First-principles data

Boltzmann equation in the hybrid HSE06 predicts that copper vanadium oxide (CuV2O6) in No. 2 (temperature: 300) (remark: without scattering by spins) has a mean phonon thermal conductivity at room temperature from Boltzmann transport with the HSE06 hybrid functional of 4.47 W/m·K, a lattice thermal conductivity along the least conductive direction at room temperature (BTE, HSE06) of 2.36 W/m·K and a highest-to-lowest directional ratio of lattice thermal conductivity κl at room temperature obtained by solving the BTE with HSE06 of 2.76.
Boltzmann equation in the hybrid HSE06 gives scheelite SrWO4 in I41/a (temperature: 300) a mean phonon thermal conductivity at room temperature from Boltzmann transport with the HSE06 hybrid functional of 2.57 W/m·K, a lattice thermal conductivity along the least conductive direction at room temperature (BTE, HSE06) of 2.51 W/m·K, a highest-to-lowest directional ratio of lattice thermal conductivity κl at room temperature obtained by solving the BTE with HSE06 of 1.03, an average phonon linewidth as a percentage of frequency at room temperature from a BTE calculation at the HSE06 level of 2.43 % and a coherence fraction κC/κL at room temperature (HSE06, BTE) of 9.68 %. Measurements on it find a thermal conductivity of 3 W/(m K) (single crystal, 298 K).